DFT results

vacancy left by removing one Al atom from the Al/Ru-terminated (103) surface of Os2Al3-type Ru2Al3, without reconstruction, thermodynamically most stable termination by RPBE (remark: the same calculation in r2SCAN missed its lab check on pure metals' adatoms; uses lower magnetic states in which it wasn't relaxed) → hopping barrier along [010] 0.70 eV, E_a of diffusion ∥ [010], formation energy included, stoichiometric crystal at 300 °C 1.50 eV
Pt, migration of the C interstitial, path: the lowest for long-range travel by RPBE → migration barrier E_m 1.04 eV